DFT results

| crystal | symmetry | system | theory | formation energy per atom [eV per atom] |
|---|---|---|---|---|
| Sc2ZrRhC4 | No. 71 | no spin | r2SCAN meta-GGA | -0.59 |